Simulation summary

Q: What does r²SCAN give for Hf4ZrC4 (space group P-1) (anion: C)?
A: The energy of hydrolysis to CH4 is -2.61 eV per H₂O.

Q: What does r²SCAN give for ScNb2C3 (space group Pnma) (anion: C)?
A: The energy of hydrolysis to CH4 is -3.23 eV per H₂O.